{"formula": "RbCuF4", "sg": "I4/mcm, no. 140", "xc": "r2SCAN meta-GGA", "largest altermagnetic band splitting [eV]": 0.05, "mean altermagnetic spin-splitting energy ⟨ΔE⟩ [eV]": 0.004, "stabilization energy of the best altermagnetic state over the best non-altermagnetic state [meV per magnetic atom]": 5.6}
{"formula": "KMn2CuAs2", "sg": "I4_1md, no. 109", "xc": "r2SCAN meta-GGA", "largest altermagnetic band splitting [eV]": 0.49, "mean altermagnetic spin-splitting energy ⟨ΔE⟩ [eV]": 0.136, "stabilization energy of the best altermagnetic state over the best non-altermagnetic state [meV per magnetic atom]": 4.2}
{"formula": "MnTcO3", "sg": "Pnma, no. 62", "xc": "r2SCAN+U", "largest altermagnetic band splitting [eV]": 0.25, "mean altermagnetic spin-splitting energy ⟨ΔE⟩ [eV]": 0.038, "stabilization energy of the best altermagnetic state over the best non-altermagnetic state [meV per magnetic atom]": 10.0}
{"formula": "CuCoBr4", "sg": "P-42c, no. 112", "xc": "r2SCAN+rVV10", "largest altermagnetic band splitting [eV]": 0.39, "mean altermagnetic spin-splitting energy ⟨ΔE⟩ [eV]": 0.051, "stabilization energy of the best altermagnetic state over the best non-altermagnetic state [meV per magnetic atom]": 1.1}
{"formula": "scandium chromite", "sg": "Pnma, no. 62", "xc": "r2SCAN meta-GGA", "largest altermagnetic band splitting [eV]": 0.15, "mean altermagnetic spin-splitting energy ⟨ΔE⟩ [eV]": 0.018, "stabilization energy of the best altermagnetic state over the best non-altermagnetic state [meV per magnetic atom]": 1.3}
{"formula": "CdMnCl4", "sg": "Fdd2", "xc": "r2SCAN+U+rVV10", "largest altermagnetic band splitting [eV]": 0.40, "mean altermagnetic spin-splitting energy ⟨ΔE⟩ [eV]": 0.043, "stabilization energy of the best altermagnetic state over the best non-altermagnetic state [meV per magnetic atom]": 2.7}
{"formula": "CoTaO4", "sg": "I4_1md, no. 109", "xc": "r2SCAN+U", "largest altermagnetic band splitting [eV]": 0.38, "mean altermagnetic spin-splitting energy ⟨ΔE⟩ [eV]": 0.070, "stabilization energy of the best altermagnetic state over the best non-altermagnetic state [meV per magnetic atom]": 5.6}
{"formula": "Na2Mn2OS2", "sg": "I4/mmm, no. 139", "xc": "r2SCAN+rVV10", "largest altermagnetic band splitting [eV]": 1.38, "mean altermagnetic spin-splitting energy ⟨ΔE⟩ [eV]": 0.593, "stabilization energy of the best altermagnetic state over the best non-altermagnetic state [meV per magnetic atom]": 0.4}
{"formula": "Na2CuMnCl6", "sg": "P2_1/c, no. 14", "xc": "r2SCAN+rVV10", "largest altermagnetic band splitting [eV]": 0.23, "mean altermagnetic spin-splitting energy ⟨ΔE⟩ [eV]": 0.044, "stabilization energy of the best altermagnetic state over the best non-altermagnetic state [meV per magnetic atom]": 1.2}
{"formula": "Mn2CoH5Se", "sg": "I4mm, no. 107", "xc": "r2SCAN+rVV10", "largest altermagnetic band splitting [eV]": 0.40, "mean altermagnetic spin-splitting energy ⟨ΔE⟩ [eV]": 0.090, "stabilization energy of the best altermagnetic state over the best non-altermagnetic state [meV per magnetic atom]": 0.5}
{"formula": "Fe2O(AsO4)", "sg": "C2/c, no. 15", "xc": "r2SCAN+U", "largest altermagnetic band splitting [eV]": 0.41, "mean altermagnetic spin-splitting energy ⟨ΔE⟩ [eV]": 0.089}
{"formula": "InVI3", "sg": "R3c, no. 161", "xc": "r2SCAN+U+rVV10", "largest altermagnetic band splitting [eV]": 0.10, "stabilization energy of the best altermagnetic state over the best non-altermagnetic state [meV per magnetic atom]": 3.2}